First-principles data

r2SCAN run on CaSc2Hf2N5 in C2/m finished: theoretical density = 7.73 g/cm^3, decomposition energy (negative if stable) = 26 meV atom⁻¹, cohesive energy per atom = 6.70 eV per atom, Fermi-level density of states = 0.14 per eV per atom
HSE06 run on Mo2Nb2O14W in #8 finished: calculated lowest direct bandgap = 3.92 eV, calculated energy gap including spin-orbit interaction = 3.15 eV
r2SCANh run on Al8Cu16In8PdS31 in #1 finished: calculated bandgap energy = 2.10 eV
r2SCAN+U run on FeLi2O2 in #12 finished: theoretical density = 3.78 g/cm^3, decomposition energy (negative if stable) = 66 meV atom⁻¹
HSE06 run on Al6Cu3Li2NaS14Zn2 in #21 finished: average volume per atom = 19.7 Å^3/atom
r2SCAN run on Mg3O6W in #205 finished: average volume per atom = 11.8 Å^3/atom
r2SCAN run on Sn2(AsO4)(PO4)(OH)2·2H2O in P1, (101) surface (remark: may be polar) finished: surface energy γ = 0.64 J m⁻²
r2SCAN run on CsN40Si20Ti2W8 in #6 (remark: the magnetic order is undecided) finished: magnetic moment = 0.01 μB per atom
r2SCAN run on Hf5N8Sn in #12, neutral vacancy on the N sublattice, N-rich finished: formation energy = 2.38 eV
the study of adsorption in HSE06 (starting from r2SCAN's structures) run on Ba3Cu8KS8 (201) surface in #6 finished: DFT-HSE06 adsorption energy of atomic hydrogen = -0.54 eV, E_ads of CH3 (HSE06) = 0.36 eV, difference in adsorption energy (H minus CH3) at the HSE06 level = -0.90 eV
r2SCAN run on Cd2Hf3N2 (0001) surface in #166 (remark: on (0001), nearest to Cd) finished: r2SCAN H2(g) dissociative chemisorption barrier = 0.78 eV
r2SCAN+rVV10 run on K3NaS6Sn2 in #12 finished: average volume per atom = 23.9 Å^3/atom
r2SCAN run on SrLaAlTiO6 in P4mm, (110) surface finished: ionization potential = 6.40 eV
r2SCAN+rVV10 run on Hg2SSe3Zn2 (011) surface in #7 finished: surface energy γ = 0.38 J m⁻²
r2SCAN run on Ga2ZnZr (116) surface in #139 finished: work function = 4.04 eV
HSE06 run on B4F24H16Si6Ti in #146 finished: calculated lowest direct bandgap = 5.54 eV